Simulation summary

Calculations on a Zn atom (bonded to 4 O; to 5 O without the defect; 3.26 Å from the defect) at interstitial H (charge +1; as a hydroxyl; nearest metals Ga at 2.3 Å, Ga at 2.4 Å, Zn at 2.5 Å, Zn at 2.6 Å and Ga at 3.1 Å) in In-Ga-Zn oxide (amorphous, 1:4:1 metal atomic ratio) with LAK on r²SCAN geometries (remark: such values missed their lab check; a learned potential made the glass) yield a zinc-67 quadrupolar coupling C_Q of 25.1 MHz.

With r²SCAN, we obtain for the nearest metal to an H on metal at an O vacancy holding one H (charge +1) in In-Ga-Zn oxide (amorphous, 1:1:2 metal atomic ratio) (remark: such values missed their lab check; a learned potential made the glass; some sites include a lasting rearrangement of the glass) an average absolute value of e²qQ/h (C_Q) for ⁶⁷Zn at 12 such sites occupied by zinc of 23.0 MHz, a smallest absolute ⁶⁷Zn quadrupole coupling constant C_Q among 12 sites occupied by Zn of 12.8 MHz, a largest absolute ⁶⁷Zn NQCC (C_Q) of 12 sites with Zn in that position of 40.1 MHz, a spread (1 s.d.) in the absolute value of the nuclear quadrupole coupling constant C_Q of ⁶⁷Zn among 12 sites where the atom is zinc of 7.2 MHz, a mean absolute ⁷¹Ga quadrupolar coupling constant C_Q over 9 sites where that atom is Ga of 12.7 MHz and an absolute ⁷¹Ga C_Q (lowest of 9 sites where that metal is Ga) of 6.4 MHz.

Calculations on (0001)-oriented wurtzite AlN between shorted (111)-oriented platinum electrodes (8 cation planes thick, fcc Pt strained to fit the film, abrupt single-domain model, with 2/3 N added for each outermost cation at its top interface, polarized away from the top interface) with r²SCAN+rVV10 (remark: not checked against measurements; an electrode reconstructed) yield a bulk-normalized out-of-plane polarization at the film's midplane of 99 %.

Calculations on zinc blende GaN with Fe on 8.33% of the cation sites (stress-free, one quasi-random Ga44Fe4N48 cell) with HSE06 on r²SCAN+rVV10 geometries (remark: not checked against measurements; an electronic state is unsure) yield an energy relative to the wurtzite phase of 20.7 meV per formula unit.

Calculations on an ordered monolayer of the phosphonic acid C6H2F5O3P (R-PO(OH)2 → RPO3H* + H*, R = pentafluorophenyl, H* on a surface anion) on clean (10-10) facet of GaN (packing density 2.43 molecules/nm², 2 per supercell) with rev-vdW-DF2 (remark: this kind of calculation missed its lab check; such changes were mostly too negative; protons moved, so the layer isn't quite the equation's product) yield a change in work function after coating, taken as the vacuum-level step with band bending neglected of 1.76 eV.

With r²SCAN molecular dynamics, we obtain for one impact of a neutral 35 eV Ar atom on rearranged form of amorphous Si3N4 with NH2 and NH (incident along the normal, on a line that passes 1.12 Å from N 4.2 Å below the top and 0.41 Å from Si 5.2 Å below the top, slab at 0 K, at the moment of the greatest force on the projectile) (remark: one trajectory, not a mean; a learned potential made the glass) a force acting on the projectile of 27.4 eV/Å, an internuclear distance between the projectile and the closest Si atom of 1.63 Å, a projectile depth below the topmost host atom (negative if above) of 3.89 Å and a projectile's kinetic energy of 11.37 eV.

With HSE06 on r²SCAN geometries, we obtain for a Ga atom (bonded to 4 O at 1.81 to 1.90 Å) in amorphous gallium-zinc oxide (1:1 Ga:Zn) (quenched sample no. 6, free of defects) (remark: such values missed their lab check; a learned potential made the glass) a NQCC C_Q for Ga-71 of -15.6 MHz.

With r²SCAN+rVV10, we obtain for the reaction Ga-O-H* + SiH(NMe2)3 → Ga-O-SiH(NMe2)2* + HNMe2 (next cycle's ligand exchange; following O-H* + GaMe3 → O-GaMe2* + CH4 and then O-GaMe2* + H2O → O-GaMe(OH)* + CH4 and then O-GaMe(OH)* + H2O → O-Ga(OH)2* + CH4; the grafted Ga is bonded to one O and one OH of the surface) on α-cristobalite SiO2(101) with a single-silanol surface concentration of 4.9 × 10¹⁴ cm⁻² (in-plane supercell area of 1.63 nm²) (remark: the starting surface has a lower form) a highest occupied orbital energy E_HOMO of the reacted slab (vacuum level at zero, any gaseous product desorbed) of -5.56 eV, a lowest unoccupied orbital energy of the slab on the vacuum scale after the step, once any gaseous product has left of -1.03 eV and a reaction-induced change in the cell's outward surface dipole, with any gaseous byproduct removed, relative to the surface before the step of 0.52 e Å.

With r²SCAN on HSE06 geometries, we obtain for the Mn_Ti defect in antiferrodistortive strontium titanium trioxide (charge 0, spin 3/2, about C1 symmetry, nucleus: O with 1 Mn at 1.88 Å, 1 Ti at 2.04 Å and 3 Sr at 2.65 to 2.78 Å, 1.88 Å from the atom with the most spin) (remark: some of the distortion may be the host's own; its structure isn't quite that of the measured centre; in a test radical the isotropic part was over 25% off the all-electron value) a ¹⁷O A_iso of -1.83 MHz and a ¹⁷O dipolar hyperfine coupling T (A∥ = a_iso + 2T) of 3.34 MHz.

With LAK on r²SCAN+rVV10 geometries, we obtain for MoSe2 (2H polytype, P63/mmc) containing 6.7×10²⁰ Zr atoms per cm³ on 4.17% of its Mo lattice sites (non-SOC calculation, bulk layered phase, ordered array of charge-neutral dopants, undoped lattice constants from r2SCAN+rVV10) (remark: not checked against measurements) an energy shift upon doping of the lowest component of the split valence band maximum of -0.530 eV, a spectral weight carried by the lowest component of the split valence band maximum of 12 %, a shift of the second-lowest VBM sublevel (doped − undoped) of 0.121 eV and a weight of the second-lowest split VBM level in the spectral function of 86 %.

With r²SCAN molecular dynamics, we obtain for the recoil ejection of F from the surface of hydroxylated monoclinic HfO2(001), with 7.6 bridging OH per nm², then modified (added HF: 0.9 per nm²) (F knocked outward at 0° to the surface normal, starting 0.08 Å below the highest atom, 1 F-Hf bond to the substrate, 1.06 nm² supercell at 0 K) (remark: not checked against measurements; the fragment may still share charge with the slab where its flight was stopped; from the kinematics of one elastic head-on hit from behind, so not a sputtering threshold) an incident He ion energy Ei at which T_max reaches the recoil threshold of 14.4 eV, an incident Ne ion energy Ei at which T_max reaches the recoil threshold of 8.29 eV, an incident Ar ion energy Ei at which T_max reaches the recoil threshold of 9.48 eV, an incident Kr ion energy Ei at which T_max reaches the recoil threshold of 13.7 eV, an incident Xe ion energy Ei at which T_max reaches the recoil threshold of 18.7 eV and a threshold electron energy for knock-on ejection of 67.3 keV.

Calculations on the etch step (*Si)(*SiH)2Si• + SF4(g) → (*Si)(*SiH)2SiF + SF3(g) (the dangling bond taking F from SF4) on H-terminated Si(110) (one H per surface Si atom) (simulation cell of 1.25 nm²) with r²SCAN+rVV10 (remark: a structure isn't fully relaxed; its k-points omit Γ, so the gap may be too wide) yield a highest occupied orbital energy ε_HOMO of the slab relative to E_vac (post-step, any volatile product removed) of -5.45 eV and a bottom of the slab's unoccupied states relative to vacuum at the end of the step, with any evolved gas removed of -3.37 eV.

Calculations on a Ga atom (bonded to 4 O; 3.57 Å from the defect) at interstitial H (charge -1; as H on metal; nearest metals Ga at 1.8 Å, In at 2.0 Å, In at 2.7 Å, Ga at 3.2 Å and In at 3.4 Å) in amorphous indium-gallium oxide (1:2 In:Ga) with r²SCAN (remark: such values missed their lab check; a learned potential made the glass; usually not the lowest form at this charge) yield a NQCC C_Q for Ga-71 of 16.4 MHz and an EFG asymmetry parameter η of 0.85.

Calculations on the etch step Cl2(g) → Cl (on 1 Al) + Cl (on 1 O), with the surface's Al-O formed (Cl2 breaking its Cl-Cl bond) on bare surface of noncrystalline Al2O3 (simulation cell of 1.11 nm²) with r²SCAN+rVV10 (remark: not checked against measurements; one patch of a glass that a learned potential made) yield an intrinsic activation barrier (referenced to the adsorbed reactants) of 0.66 eV, a TS energy relative to isolated reactants of -0.04 eV and a reverse barrier of 0.24 eV.

Calculations on Si dangling bond back-bonded to two Si and one O near the Al2O3/Si(001) interface (0.6 Å into the Si from interface 2, the lower (001) face of Si against Al2O3, total charge 0, reaction: Si• + HF → Si-F + H) with r²SCAN + harmonic transition-state theory (remark: one path at one site in one model; the released atom ends up bonded, not free; an end point may not be fully relaxed; more than one step, with one saddle converged; only H's modes are counted; no tunnelling; not checked against measurements) yield a deuterium kinetic isotope effect (kH/kD) for the backward reaction at 125 °C of 2.5 and a deuterium kinetic isotope effect (kH/kD) for the backward reaction at 400 °C of 1.8.

With harmonic transition-state theory on rev-vdW-DF2, we obtain for the reaction CoCp2* → Co(cyclo[CCHCHCHCH])(Cp)* + H* on Co/Si-terminated CoSi(100) precovered with 6.4 Cl per nm² (1.56 nm² cell) (remark: this method missed its lab check on clean surfaces' barriers; any barrier to entering the layer is left out; may be too fast, as any rise to the separated fragments isn't counted) a log10 of the reactive uptake coefficient at 300 °C, excluding site blocking by the layer of 0.0.

With r²SCAN with a full core hole, we obtain for an O atom (neighbours Zn at 1.94 Å (which has 4 O), Zn at 2.06 Å (4 O), In at 2.15 Å (5 O), In at 2.21 Å (5 O)) in In-Ga-Zn oxide (amorphous, 4:2:3 metal atomic ratio) (quenched, defect-free, sample ID 5, 1 eV broadening applied, energy calibrant: measured ZnO peak) (remark: such values missed their lab check; a learned potential made the glass) an oxygen K-edge absorption peak energy (5th of 5 peaks) of 546.4 eV.

With HSE06-D3(BJ)//r²SCAN+rVV10, we obtain for the reaction Mg* + 2 F* + H2O(g) → Mg vacancy + MgF(OH)(g) + HF(g) at a top Mg atom (originally bonded to 5 F) on MgF2(110) surface (surface area of 1.58 nm² per cell) (remark: r2SCAN+rVV10 missed its lab check on which materials etch) an energy of the overall reaction per atom removed of 6.60 eV.

Calculations on a freestanding [110]-oriented nanowire, 0.64 nm in diameter, of cubic ScAl (space group Pm-3m) (modeled as a periodic Al4Sc4 cell of 8 atoms) with RPBE on rescaled r²SCAN geometries (remark: this method missed its lab check on elements' work functions) yield a work function Φ of 3.13 eV.

Calculations on the Sb_Si defect in orthorhombic TiSi2 (titanium disilicide) (space group Fddd) (chemical potentials bounded by the elemental phases or spontaneous vacancy formation, competing compounds not considered) with RPBE on r²SCAN geometries (remark: not checked against measurements) yield a heat of solution of bulk antimony at the Ti-rich limit of 0.36 eV and a heat of solution of bulk antimony at the Si-rich limit of 1.14 eV.

With RPBE//r²SCAN+rVV10, we obtain for the ligand transfer F* + BBr3 → Br* + BFBr2, which hands Br to a top Sc atom (originally bonded to 5 F) on ScF3(100) at its fivefold site (1.62 nm² cell) (remark: not checked against measurements) an initial-state adsorption energy E_ads (negative values indicate binding) of -0.16 eV, a reaction energy ΔE = E(separated products) − E(separated reactants) of -0.33 eV, a reaction energy from the separated reactants to the adsorbed products, before desorption of -0.67 eV and a ΔE_des of the gaseous product of 0.33 eV.

Calculations on the gas-phase abstraction Pt(CH3)2(cod) + NH2 → Pt(CH2)(CH3)(cod) + NH3 (cod: 1,5-cyclooctadiene) with r²SCAN-D4//ωB97X-D3(BJ) (remark: the same calculation in ωB97M-V missed its lab check on activation energies) yield an activation enthalpy ΔH‡ at 298 K for the doublet pathway from isolated reactants of -3.0 kJ/mol.

With rev-vdW-DF2//r²SCAN+rVV10, we obtain for the reaction H(surface) + 1/2 I2(g) → I(surface) + 1/2 H2(g) on I-substituted H/4H-SiC(000-1) (one H atop each outermost C, 9.2 H per nm² replaced) (surface area of 0.98 nm² per cell) (remark: r2SCAN+rVV10 missed its lab check on metals; on the hexagonally stacked one of this polytype's two terraces; this coverage is unstable against its neighbours, or a lower structure was missed) a ΔEr averaged over coverage from 0 to this value of 1.53 eV.

With r²SCAN, we obtain for an O vacancy near the interface of Al2O3 on Al0.25Ga0.75N(0001) (2.9 Å into the amorphous Al2O3 from interface 2, the N face, (000-1), of Al0.25Ga0.75N against Al2O3, total charge +1, reaction: H in the O vacancy → the vacancy + H on a nearby anion) (remark: one path at one site in one model; not checked against measurements) an Ea,fwd of 2.38 eV, a reverse barrier of 0.33 eV and a ΔE_rxn of 2.04 eV.

Calculations on the N_O–Hf_Y complex in cubic yttrium sesquioxide (space group Ia-3) (charge +1, spin 1/2, on the Y site with 6 O at a mean 2.28 Å, about C1 symmetry, nucleus: O with 4 Y at 2.24 to 2.32 Å, 3.04 Å from the atom with the most spin) with DD-PBE0 on HSE06 geometries yield a ¹⁷O A_iso of -2.22 MHz, a ¹⁷O dipolar hyperfine coupling T (A∥ = a_iso + 2T) of -2.10 MHz, a ¹⁷O CQ of -0.70 MHz and a Voronoi spin population of the atom of 0.011 electrons.

With r²SCAN-D4/SMD//B3LYP-D4 with no outer waters, we obtain for the aqueous conversion of [Cu(C4H2O4)(H2O)2]⁻ (T-shaped, singlet, ligand bound by 1 carboxyl O) to [Cu(C4H3O4)(OH)]⁻ (linear, singlet, ligand bound by 1 carboxyl O, protonated at carboxyl O) (balanced by liquid water; ligand, in any protonation state: maleate) (remark: not checked against measurements) a ΔG° at 25 °C of -13.9 kJ/mol.

With r²SCAN, we obtain for an O atom (bonded to 2 In and 2 Ga at 1.94 to 2.21 Å) (the higher in coupling of 2 such) in amorphous indium-gallium oxide (1:1 In:Ga) (quenched sample no. 8, free of defects) (remark: such values missed their lab check; a learned potential made the glass) a ¹⁷O C_Q of 2.83 MHz and an EFG asymmetry parameter η of 0.37.

Calculations on rock salt GaN with As on 2.08% of the anion sites (relaxed lattice, Ga48N47As simulation cell) with r²SCAN (remark: the same calculation in r2SCAN+rVV10 missed its lab check) yield an energy relative to the wurtzite phase of 975.0 meV per formula unit.

Calculations on AlSb (F-43m) with Si on 3.12% of the Sb sites (5.4×10²⁰ cm⁻³) (periodic array of neutral dopants, at the undoped r2SCAN+rVV10 lattice) with r²SCAN (remark: not checked against measurements) yield a mean linear strain ε_lin if the fixed-cell constraint were released of -0.251 %, a dopant lattice expansion coefficient β = (Δa/a)/N of -4.68 Å3 and a theoretical lattice-strain contribution to the doping-induced band gap change of -0.010 eV.

Calculations on a bilayer of α-In2Se3-type Ga2Te3 (fourfold side down) in AbBcA BcCaB stacking (registry given bottom first, anions in caps) with r²SCAN+rVV10 (remark: not checked against measurements; rough, as the gap is nearly or fully closed; a layer's own planes slip at some shifts, so it may keep its form only by symmetry) yield an electrostatic potential offset between vacuum plateaus (top minus bottom) of -1256.7 mV and a Δne transferred from the lower to the upper layer of -11.58 ×10¹² cm⁻².

With BEEF-vdW on rescaled rev-vdW-DF2 geometries, we obtain for one hydrogen atom incorporated on the aluminum sublattice of RhAl at 4.3 Å below the Al/Rh-terminated (110) face (side-of-vacancy site for H, vacancy formation energy included) (remark: the same calculation in rev-vdW-DF2 missed its lab check on pure metals) a replacement energy of Al by H, with ½ H2(g) as the H source and solid Al as the Al reservoir of 2.93 eV.

With PBEsol on r²SCAN geometries, we obtain for P on Ta's site in amorphous Ta40W35Si25 (mean over sites) (remark: not checked against measurements; a learned potential made the glass; only 1 site gave a value; sites were chosen for an easy hop of the host's atom) a migration barrier into a neighboring Ta vacancy of 0.26 eV.